Computed values

r²SCAN run on SrPdP2 (space group Cmcm) finished: E_f = -0.9 eV atom⁻¹
r²SCAN run on AgPSr (space group I41md, No. 109) finished: valence-band hole effective mass within the ab plane = 0.43 m_e, hole effective mass along c = 0.85 m_e
r²SCAN run on Ba2BiNdO6 (space group C2/m, No. 12) finished: valence-band hole effective mass at an angle of 9° to a = 1.9 m_e, hole effective mass mh* at 9° from the (001) normal = 4.1 m_e, b-axis hole effective mass = 5.7 m_e
r²SCAN run on LaRu (space group P63/mmc, No. 194) finished: ε2^inter(3 eV) = 18, ε2^inter(5 eV) = 9.0
r²SCAN+rVV10 run on Li3Te3Y (space group R-3, No. 148) finished: electron mass m* in the basal (ab) plane = 0.85 m_e, effective mass of electrons along the crystallographic c axis = 2.5 m_e
r²SCAN run on B2C2Ni2ScY (space group P4mm, No. 99) (remark: metallic, and in good metals electrons carry most of the heat) finished: Pugh's ratio B/G = 1.93, compressional wave velocity = 7.41 km/s, transverse wave speed cT = 4.11 km/s, vm = 4.57 km/s, θD = 606 K, theoretical minimum κL = 1.7 W m-1 K-1
r²SCAN shifted to the HSE06 gap run on Fr2NbO4Tl (space group I-4, No. 82) finished: direct absorption onset at α = 1 μm⁻¹ = 3.67 eV, computed optical absorption onset relative to Eg = 0.19 eV, direct absorption onset at α = 10 μm⁻¹ = 4.02 eV, direct absorption coefficient at 589 nm = 0.00 per μm, ideal solar cell efficiency for a 0.5 μm thick absorber with direct absorption only = 0.6 %
r²SCAN run on Ca3GaSn12 (space group P4/mmm, No. 123) finished: DOS at EF with SOC = 0.39 per eV per atom